We ran LAK on Fe₇Co (Im3̄m, no. 229) and found that its E_f is -0.06 eV per atom.

When Y2GeSiO7 (Cm) (-1% uniaxial strain along [001]) is calculated with HSE06@PBE, the calculated band gap Eg is 6.33 eV.

We ran GFN1-xTB (tight binding) on tetragonal Cu₂HgI₄ and found that its G_VRH is 11.50 GPa, its E_VRH is 28.60 GPa, its elastic modulus C11 is 27.69 GPa, its elastic modulus C12 is 13.41 GPa and its elastic modulus C13 is 13.78 GPa.

When BiP₃ (R3̄m, no. 166) (at 2 GPa) is calculated with DFT (PBE), the unit-cell edge length a is 7.549 angstrom, the c is 11.30 angstrom, the D_calc is 5.395 g/cm^3, the mean NN distance is 2.378 angstrom and the ⟨dNN⟩ (Bi site, 6-fold coordination) is 2.921 angstrom.

We ran GFN1-xTB (tight binding) on an ultrathin sheet of WSSe and found that its CBM effective mass is 0.43 mₑ.

When CaPbF₄ (R3̄m, no. 166) is calculated with PET-MAD-S 1.6 (machine-learned potential), the volume per atom is 15.5 Å3/atom.

We ran DFT (PBEsol) on CaCuO2 (P4/mmm) and found that its volume per atom is 11.5 Å3/atom.

We ran DFT (PBE) on PbGe₂SiO₈ (C2, no. 5) (-0.5% uniaxial strain along [100]) and found that its unit-cell edge length a is 7.050 angstrom, its lattice parameter b is 7.105 angstrom, its c is 7.776 angstrom, its D_calc is 4.336 g/cm^3, its mean NN distance is 1.751 angstrom and its shortest Si–neighbor distance in the first coordination shell is 1.648 angstrom.

When Sn₃Si₃N₈ (Pm, no. 6) (+2.4% biaxial strain in the (010) plane) is calculated with r2SCAN meta-GGA, the volume per atom is 13.8 Å3/atom.

When RbPbCl₃ (Pm3̄m, no. 221) (at 2 GPa) is calculated with DFT (PBEsol), the volume per atom is 32.8 Å3/atom.

We ran HSE06 hybrid DFT on Rb₂IBr (P4/mmm, no. 123) and found that its calculated band gap Eg is 4.28 eV.

We ran AM05 on TaSiC₂ (P3m1, no. 156) (+1.5% biaxial strain in the (0001) plane, other dimensions held) and found that its strain-induced change in total energy is 7.956 meV/atom and its average in-plane normal stress (+ tensile, − compressive) is 6.971 GPa.

We ran PET-OMat-S (machine-learned potential) on LiAg₂PS₄ (I4̄2m, no. 121) and found that its G_VRH is 14.35 GPa, its E_VRH is 38.74 GPa, its elastic modulus C11 is 54.91 GPa, its elastic modulus C12 is 32.36 GPa, its elastic modulus C13 is 38.54 GPa and its elastic modulus C33 is 62.36 GPa.

When TiSnS₂Se₂ (P3m1, no. 156) (-3% biaxial strain in the (0001) plane) is calculated with PBE+D3(BJ), the strain-induced change in total energy is 18.30 meV/atom and the average in-plane normal stress (+ tensile, − compressive) is -4.567 GPa.

When Cs₄HgP₂ (R3̄m, no. 166) is calculated with PBE0@PBE, the calculated band gap Eg is 2.15 eV.

We ran PET-OMat-S (machine-learned potential) on Cd₂Ge (Fm3̄m, no. 225) and found that its lowest ω_opt(Γ) (< 0 if imaginary) is 82.75 1/cm.